Calculated properties

1. gas-phase electron-impact dissociative ionization GeCl2(OH)2 + e⁻ → OH⁺ + GeCl2(OH) + 2e⁻: CCSD(T)//ωB97X-D3(BJ) (remark: not checked against measurements) thermochemical threshold at 0 K 17.31 eV
2. α-AlF3(01-12) with an added AlF3 monomer, reaction Al(NH3)* + NH3(g) → Al(NH3)2* at the added Al atom (originally bonded to 5 F), in-plane supercell area: 1.92 nm2: RPBE//r2SCAN+rVV10 (remark: not checked against measurements; a state may be metastable) reaction energy of ligand uptake -1.23 eV
3. O interstitial in amorphous In-Zn-O (In:Zn = 1:1), at a site where it rests at charge 0 as a peroxide ion, with O bonded to Zn at 1.94 Å, In at 2.22 Å, Zn at 2.38 Å, and O bonded to Zn at 1.95 Å, In at 2.28 Å, Zn at 2.47 Å: hybrid DFT (HSE06) (remark: a learned potential made the glass; not checked against measurements, and a related check on crystals missed; the RPA puts such levels lower in energy; one site in one model) trap depth Ec − Et (0/2-) 0.50 eV
4. bixbyite indium oxide (space group Ia-3), In vacancy defect complexed with a N substitutional on O, minimum-energy configuration at every charge state: hybrid DFT (HSE06) (remark: not checked against measurements) lower bound over defect orientations of the formation energy change per unit tensile biaxial strain in the (001) plane, charge +4, Fermi level at VBM -180 meV/%, maximum dE_f/dε over defect orientations for biaxial tensile strain in the (001) plane, q = +4, EF at the VBM -101 meV/%, minimum ∂E_form/∂ε over orientations, uniaxial tension along [110] with lateral relaxation, charge state +4, Fermi level at Ev -111 meV/%, formation energy change per unit tensile strain under [110] uniaxial stress, highest value over orientations, q = +4, EF at the valence band maximum 4 meV/%
5. O adatom on fcc Cu(110), one per surface cell, surface unit cell of area 108 Å²: DFT (r2SCAN) (remark: not checked against measurements) fraction of reflected electrons with conserved in-plane wavevector 0.67, interband reflection probability of electrons 0.00
6. a-In–Ga–Zn–O with cation ratio In:Ga:Zn = 1:1:2, O atom (of a hydroxyl; neighbours Zn at 2.03 Å (which has 4 O), Zn at 2.07 Å (4 O), In at 2.27 Å (6 O); H at 0.988 Å; 0.99 Å from the defect) at interstitial H (charge +1; as a hydroxyl; nearest metals Zn at 2.2 Å, Zn at 2.5 Å, Zn at 2.5 Å, In at 2.7 Å and Zn at 3.1 Å): HSE06 on r2SCAN geometries (remark: such values missed their lab check; a learned potential made the glass) ¹⁷O C_Q -4.97 MHz, quadrupolar asymmetry 0.23
7. the aqueous cleavage of the Sn-O bond of Sn(OH)3-OZn(OH)(H2O)2 (a cluster model of an oxide of In, Ga, Zn or Sn, such as IGZO or ITO) by F⁻, 3 further explicit waters, etchant at 1 mol/L, a path on which the metal first binds the new group: r2SCAN-D4/SMD//B3LYP-D4 (remark: this method missed its lab check; the metal has fewer neighbors than in many solids, so may react far more easily than its film; the metal may hold too few waters; ωB97M-V's barriers on metals are below measured ones; forms with a further bridge, which can be much lower, were left out) maximum Gibbs energy rise from the reactants or any minimum to a later transition state at 25 °C 56.0 kJ/mol, log10 of the Eyring rate constant per bond (s⁻¹) at 25 °C and 1 M etchant 3.0
8. the gas-phase reaction cyclo[CH(CH(CH3)2)CH2CH2CH(CH3)CH2CH2] → cyclo[C(CH3)CH2CH2CH(CH(CH3)2)CH2CH] + H2: optB88-vdW//PBE0-D3(BJ) (remark: not checked against measurements) molar reaction enthalpy at 298 K 90.6 kJ/mol
9. Y substituting for Hf paired with an O vacancy at the 180° domain wall on (010) in polar orthorhombic (Pca2₁) Hf0.5Zr0.5O2, cation layers stacked alternately along c, same tetragonal pattern and aligned polar layers across the wall, defect (q = +1) on nonpolar parent sites (0, 0, 0) and (-0.25, -0.25, 0.25), O site of coordination number 3, one defect for every 53 Å² of wall: PBEsol on r2SCAN+rVV10 geometries (remark: not checked against measurements; the wall slides freely from some places; uncorrected for its images' field, which can attract the wall) E_bind (defect–wall, positive when attractive) 1.127 eV
10. clean Si(001)-2×1 with one Ga atom just underneath the site, reaction SiH4(g) → SiH3* + H* (dissociative adsorption) at the two atoms of one dimer (bare Si and bare Si), 2.36 nm² simulation cell: r2SCAN+rVV10 TS distance between the two Si atoms that become bonded 2.78 Å, d(H–Si) at the TS (bond formed) 1.58 Å, d(Si–H) at the TS (bond cleaved) 1.76 Å, lower bound on the imaginary frequency of the transition state 188 1/cm
11. the reaction Ir(cyclo[CCHCHCHCH])(cod)* → Ir(cod)* + cyclo[CCHCHCHCH]* on Ir(111), cod: 1,5-cyclooctadiene: optB88-vdW//rev-vdW-DF2 (remark: this method puts whole depositions too far uphill) ΔE of reaction with adsorbates at infinite separation 0.52 eV
12. Al2Ti (space group Cmmm), Al vacancy defect, site symmetry m2m, multiplicity 4, cell with a < b: RPBE + dilute-defect thermodynamics with r2SCAN vibrations (remark: the same calculation in r2SCAN missed its lab check on diffusion in compounds) log10 of the equilibrium defect concentration per lattice site at 400 °C in the stoichiometric crystal -15.5, log10 ceq (per lattice site) at 400 °C, Al-rich by 0.2 at.% -17.2, log10 ceq (per lattice site) at 400 °C, Ti-rich by 0.2 at.% -13.8
13. the gas-phase dissociative ionization e⁻ + SnMe(OH)2 → Sn(OH)2⁺ + CH3 + 2 e⁻: PBE0-D3(BJ)//ωB97X-D3(BJ) (remark: not checked against measurements) thermochemical threshold at 0 K 10.16 eV
14. Al0.75Sc0.25N, layered hexagonal, buckling suppressed by constraint, Ga dopant on 50% of cation sites, no applied stress, one SQS realization with cell contents Ga24Sc12Al12N48: DFT (r2SCAN) (remark: the same calculation in HSE06 missed its lab check) computed band gap (counting any defect levels) 2.43 eV
15. CH3C(C)O* + O* → CH2C(C)O* + OH* step on the (321) surface of Mo: rev-vdW-DF2 (remark: not checked against measurements) ΔE of reaction with adsorbates at infinite separation 0.63 eV
16. InGaZnO4 in the amorphous phase, O atom (neighbours Ga at 1.98 Å (which has 4 O), In at 2.13 Å (5 O), Zn at 2.16 Å (5 O), In at 2.20 Å (5 O); 2.27 Å from the defect) at an O vacancy (charge +2; the missing O was bonded to 1 In, 2 Ga and 1 Zn; nearest metals Ga at 2.3 Å, In at 2.4 Å, Ga at 2.5 Å, Ga at 2.8 Å and Zn at 2.9 Å), broadened by 1 eV, energy scale aligned to the experimental peak of ZnO: r2SCAN with a full core hole (remark: such values missed their lab check; a learned potential made the glass) rising-edge energy at 0.25 Mb in the O K-edge absorption spectrum 531.71 eV, O K-edge XAS intensity-weighted average energy (IWAE, 528–548 eV) 538.81 eV, O K-edge XAS peak position (1st of 3 peaks) 533.2 eV, position of the 2nd of 3 oxygen K-edge absorption peaks 539.0 eV, O K-edge XAS peak energy E_peak (3rd of 3) 545.4 eV